DFT results

1. W(NtBu)2(NMe2)2 adsorbed on α-quartz SiO2(0001) with 9.7 geminal silanols per nm², molecularly adsorbed at 0.70 per nm²: r²SCAN+rVV10 (remark: at best metastable, as a reacted form is lower in r2SCAN+rVV10) net QTAIM charge of the adsorbate 0.09 e, vacuum level shift ΔE_vac due to adsorption -0.59 eV
2. atomic O adsorbed on hydroxylated monoclinic HfO2(-111), with 2.3 terminal OH and 2.3 bridging OH per nm², 0.76/nm² coverage: RPBE-D3//r²SCAN+rVV10 (remark: not checked against measurements) E_ad (negative values indicate attraction to the surface) -2.34 eV, adsorption energy E_ads, with ½ E(O2) as the adsorbate reference 0.56 eV
3. β-ZrF4(100), reaction Zr* + F* + Htfac(g) → Zr(tfac)* + HF(g) (tfac = trifluoroacetylacetonate) at a top Zr atom (originally bonded to 6 F), 1.54 nm² cell: r²SCAN+rVV10 (remark: not checked against measurements) energy of reaction for ligand uptake -0.85 eV
4. the bcc Mo(110) / L12 Al3Lu(111) junction, listed from the bottom up, matched at 18:4 surface cells, strained by up to 2.3%, close-packed rows parallel: r2SCAN meta-GGA (remark: an idealized interface) Bader charge transfer per unit area, bottom Mo (positive when this Mo donates electrons) -4.1 e/nm², net Bader charge per unit area of the upper Al3Lu 4.1 e/nm²
5. gas-phase reaction MoMeF5 → MoF5 + Me: a collision-limit estimate on PBE0-D3(BJ) (remark: not checked against measurements) log10 of the upper-bound first-order rate constant (s⁻¹) in the high-pressure limit at 200 °C 7.5, log10 of the upper-bound first-order rate constant (s⁻¹) in the high-pressure limit at 300 °C 9.5, log10 of the upper-bound first-order rate constant (s⁻¹) in the high-pressure limit at 400 °C 10.9
6. Cu (111), bare, RuO4 adsorbed on a full inhibitor layer of trichloro(propyl)silane (bound by Si(nPr)Cl3 → SiC3H7Cl2* + Cl*; 2.0 per nm²), 1.48 nm² slab cell, gas phase at 10 Pa: transition-state theory on r²SCAN+rVV10 (remark: not checked against measurements; it binds more strongly between the inhibitors; with estimated vibrations) log10(θ) at adsorption-desorption equilibrium for the intact molecule, 250 °C, reactions ignored -5.6
7. first intermediate in the H2SO4-assisted hydrolysis of the Si-N bond of the silicon nitride cluster model Si(OH)3-N(SiH3)2 in aqueous solution, 3 further explicit waters, etchant at 1 mol/L, its parts already together, associative path; at this point: adduct: ωB97M-V/SMD//B3LYP-D4 Wiberg index of the scissile Si–N bond to the leaving group 0.42, IAO atomic charge at the Si centre 1.85 e, q_IAO(leaving N) -1.09 e
8. isolated Ne⁰–Mg⁰ atom pair, lowest state found, E(AB) − E(A) − E(B): scalar-relativistic PBE0 (remark: not checked against measurements) interaction energy ΔE_int at 0.35 Å 840.3 eV, interaction energy ΔE_int at 0.4 Å 593.6 eV, interaction energy ΔE_int at 0.45 Å 432.0 eV, interaction energy ΔE_int at 0.5 Å 324.0 eV, interaction energy ΔE_int at 0.6 Å 199.7 eV, interaction energy ΔE_int at 0.7 Å 138.0 eV
9. gas-phase reaction GaMe2(OtBu) → GaMe2(OH) + Me2C=CH2: CCSD(T)//PBE0-D3(BJ) (remark: not checked against measurements) reaction enthalpy ΔH_r at T = 298 K 56.6 kJ mol⁻¹
10. W [Im-3m], interstitial F: r2SCAN meta-GGA (remark: not checked against measurements) relative formation energy of F (most stable site = 0) 0.56 eV
11. the gas-phase reaction WOF4(AsH3) → WOF4 + AsH3: a collision-limit estimate on CCSD(T)//PBE0-D3(BJ) (remark: not checked against measurements; at the collision or kT/h limit) log10 of the upper-bound first-order rate constant (s⁻¹) in the high-pressure limit at 400 °C 13.1
12. h-BN-like GaN with 6.25% Hf and 2.08% compensating vacancies on the cation sublattice, constrained to be planar, unstressed, disorder represented by a single Ga44Hf3N48 quasirandom cell: r²SCAN+rVV10 ECN(Ga) 3.5, mean bond length of gallium atoms 1.937 Å, ECN(Hf) 4.5, mean bond length of hafnium atoms 2.073 Å, ECN(N) 3.5, mean bond length of nitrogen atoms 1.945 Å
13. near-interface Ga dangling bond with three N back-bonds at SiO2 on both polar faces of GaN, SiO2 on Ga-face GaN(0001), 0.7 Å into GaN from interface 1, Fermi energy at the GaN valence band edge, with respect to H2 molecules: HISS (remark: one site in one model; not checked against measurements) formation energy of the charge state +1 defect from the hydrogen-passivated site -2.28 eV, formation energy of the charge state 0 defect from the hydrogen-passivated site 1.20 eV, formation energy of the charge state -1 defect from the hydrogen-passivated site 5.61 eV
14. the second intermediate in the aqueous cleavage of the Si-O bond of Si(OH)2F-OSiH3 (a cluster model of SiO2) by H2PO4⁻, 3 further explicit waters, etchant at 1 mol/L, associative path; at this point: adduct: ωB97M-V/SMD//B3LYP-D4 Wiberg index of the scissile Si–O bond to the leaving group 0.34, IAO atomic charge at the Si centre 1.93 e, q_IAO(leaving O) -0.86 e
15. wurtzite GaN with Sc on 50% of the cation sites, with the dopants confined to every second basal plane, stress-free, Ga24Sc24N48 cell: HSE06 hybrid DFT (remark: the same calculation in r2SCAN+rVV10 missed its lab check) ε_xx^∞ (x ⊥ c) 5.65, high-frequency dielectric constant parallel to the c axis 5.48
16. GaSb, Si substituting for Sb, 1E20 defects/cc, defect charge -1, free-carrier scattering off: PBEsol (partly with r²SCAN force constants) + T-matrix and Boltzmann transport (remark: the same calculation in r2SCAN missed its lab check on dopants that give free carriers; the host's gap nearly or wholly closes in this functional) κ_L (300 K, defect mass perturbation only) 23.4 W/(m·K)
17. reaction of the F⁻ anion with the silicon nitride model compound Si(NHSiH3)F2-NHSiH3 to break the Si–N bond under aqueous conditions, 3 extra explicit H2O, [etchant] = 1 M, associative pathway: ωB97M-V/C-PCM//B3LYP-D4 (remark: this method missed its lab check) relative Gibbs energy of intermediate 3 (adduct, 25 °C, separated reactants = 0) 0.8 kJ mol⁻¹, free energy of the Si–N bond-breaking transition state TS4 relative to the isolated reactants at 25 °C 3.5 kJ mol⁻¹, ΔG_PC relative to isolated reactants (T = 25 °C) -37.6 kJ mol⁻¹
18. otherwise H-covered Si(001)-2×1, reaction CH3* + H* → CH4(g) (recombinative desorption) at the two atoms of one dimer (Si-CH3 and Si-H), 2.36 nm² cell: transition-state theory on rev-vdW-DF2//r²SCAN+rVV10 (remark: r2SCAN+rVV10 missed its lab check on barriers) common logarithm of the reaction rate constant over the barrier (s⁻¹) at T = 400 °C -6.7, common logarithm of the reaction rate constant over the barrier (s⁻¹) at T = 600 °C -2.0, common logarithm of the reaction rate constant over the barrier (s⁻¹) at T = 800 °C 0.9, common logarithm of the reaction rate constant over the barrier (s⁻¹) at T = 1000 °C 2.9
19. amorphous W2N with one added Mg atom, atom relaxed after insertion at the largest voids, unweighted mean over sites: r2SCAN meta-GGA (remark: not checked against measurements; a learned potential made the glass; the glass settled further at some sites) solution energy relative to bulk Mg -0.35 eV
20. MoN [Pnma, orthorhombic], Si substituting for N: RPBE on r²SCAN geometries (remark: not checked against measurements; the perfect host can distort, which makes this less sure) dissolution energy of Si with bulk Si and N2 as reference states 3.39 eV
21. gas-phase reaction SnMe3(NEt2) → SnMe2(NEt2) + Me: PBE0-D3(BJ) reactant Sn-C distance to the leaving group 2.151 Å, sum of Wiberg-Mayer bond orders to the leaving ligand 0.85, relaxed force constant of the cleaved bond, before cleavage 206 N/m, Q_Bader(L), L = leaving ligand, reactant geometry -0.39 e, electronic dissociation energy with fragments kept at their geometries in the reactant 320 kJ mol⁻¹
22. diamond (C), F substitutional, charge 0, spin 3/2, about C3v symmetry, nucleus: C with 3 C at 1.47 to 1.48 Å, with the most spin, mean of 3 alike: HSE06 hybrid DFT (remark: a state with opposed spins is lower; not HSE06's ground state) smallest-magnitude principal value of the ¹³C hyperfine tensor 26.0 MHz, principal ¹³C hyperfine coupling constant of intermediate magnitude 26.3 MHz, largest-magnitude principal value of the ¹³C hyperfine tensor 110 MHz, core contribution to A_iso(¹³C) -32.9 MHz
23. orthorhombic (Pca2_1) Hf0.5Zr0.5O2(001) ferroelectric capacitor with Ti-terminated TiN(111) electrodes at zero bias, 8 cation planes thick, ordered alloy, rock-salt TiN strained to fit the film, abrupt single-domain model, polarization counted from cubic fluorite, with 1 O removed for each outermost cation at its top interface, polarized toward the top interface: r²SCAN+rVV10 (remark: not checked against measurements; a band edge is near the Fermi level in r2SCAN+rVV10, so carriers may spill into the film) E_z in the film (+z along the out-of-plane polarization) -3.8 MV/cm
24. a-In–Ga–Zn–O with cation ratio In:Ga:Zn = 2:1:2, O atom (bonded to 2 In and 2 Zn; 3.27 Å from the defect) at interstitial H (charge -1; as a hydroxyl; nearest metals Zn at 2.4 Å, In at 2.5 Å, Zn at 2.7 Å, Zn at 2.7 Å and In at 2.9 Å): r2SCAN meta-GGA (remark: not checked against measurements; a learned potential made the glass; metals trap two of the electrons, and in HSE06 such forms are almost never as stable as charge +1; includes a lasting rearrangement of the glass; without the cell's charged background, about 0.2 eV higher per unit of positive charge; with the core hole its sign may differ) initial-state chemical shift of the O 1s binding energy from its mean in the defect-free film 0.59 eV, initial-state O 1s core-level binding energy shift relative to the same atom in the defect-free structure 0.23 eV